First-principles data

cubic CaCu3Co4O12 [Im-3, #204]; r2SCAN+U; mean phonon frequency (Ca): 202 cm-1; mean phonon frequency (Cu): 280 cm-1; mean phonon frequency (Co): 322 cm-1; mean phonon frequency (O): 487 cm-1
1:2 ordered perovskite Ba3MgNb2O9; r2SCAN meta-GGA; mean phonon frequency (Ba): 108 cm-1; mean phonon frequency (Mg): 303 cm-1; mean phonon frequency (Nb): 254 cm-1; mean phonon frequency (O): 392 cm-1
orthorhombic AgSCN [Pnnm, #58]; r2SCAN meta-GGA; mean phonon frequency (Ag): 64 cm-1; mean phonon frequency (C): 735 cm-1; mean phonon frequency (N): 520 cm-1; mean phonon frequency (S): 257 cm-1
orthorhombic TiF4 [Pnma, #62]; r2SCAN+rVV10; mean phonon frequency (Ti): 357 cm-1; mean phonon frequency (F): 303 cm-1
rhombohedral LiHoS2 [R-3m, #166]; r2SCAN meta-GGA; mean phonon frequency (Li): 194 cm-1; mean phonon frequency (Ho): 109 cm-1; mean phonon frequency (S): 231 cm-1
InSbTe3 [P21/m]; r2SCAN+rVV10; mean phonon frequency (In): 91 cm-1; mean phonon frequency (Sb): 96 cm-1; mean phonon frequency (Te): 91 cm-1
MgGeO3 [P21/m]; r2SCAN+rVV10; mean phonon frequency (Mg): 341 cm-1; mean phonon frequency (Ge): 300 cm-1; mean phonon frequency (O): 488 cm-1
orthorhombic BaO3 [Aea2, #41]; r2SCAN meta-GGA; mean phonon frequency (Ba): 99 cm-1; mean phonon frequency (O): 374 cm-1
triclinic AgNi2TeO6 [P1, #1]; r2SCAN+U; mean phonon frequency (Ag): 140 cm-1; mean phonon frequency (Ni): 213 cm-1; mean phonon frequency (Te): 242 cm-1; mean phonon frequency (O): 437 cm-1
tetragonal ZrGeSb [P4/nmm, #129]; r2SCAN meta-GGA; mean phonon frequency (Zr): 175 cm-1; mean phonon frequency (Ge): 154 cm-1; mean phonon frequency (Sb): 121 cm-1
orthorhombic SrIrO4 [Pbcm, #57]; r2SCAN meta-GGA; mean phonon frequency: 341 cm-1; Debye temperature of the mean phonon frequency: 654 K; widest phonon gap: 43 cm-1; zero point energy: 63.4 meV/atom; isochoric specific heat at 298 K: 0.339 J/(g K)
TiSi [Cmcm]; r2SCAN meta-GGA; mean phonon frequency (Ti): 248 cm-1; mean phonon frequency (Si): 344 cm-1
cubic Li3Bi [Fm-3m, #225]; r2SCAN meta-GGA; mean phonon frequency (Li): 265 cm-1; mean phonon frequency (Bi): 65 cm-1
monoclinic La2ZnRhO6 [P2_1/c, #14]; r2SCAN meta-GGA; mean phonon frequency (La): 123 cm-1; mean phonon frequency (Zn): 181 cm-1; mean phonon frequency (Rh): 254 cm-1; mean phonon frequency (O): 377 cm-1
cubic HfRuIrAl [F-43m, #216]; r2SCAN meta-GGA; mean phonon frequency: 194 cm-1; Debye temperature of the mean phonon frequency: 371 K; widest phonon gap: 62 cm-1; zero point energy: 36.0 meV/atom; isochoric specific heat at 298 K: 0.185 J/(g K)
monoclinic BaAgCrSe3 [P2_1/m, #11]; r2SCAN meta-GGA; mean phonon frequency (Ag): 92 cm-1; mean phonon frequency (Ba): 81 cm-1; mean phonon frequency (Cr): 190 cm-1; mean phonon frequency (Se): 135 cm-1